DFT results

* cubic SrTl in No. 221: r2SCAN total magnetic moment per atom 0.00 μB/atom
* NaSbO2 in C2/c: r2SCAN static ε_r 17.8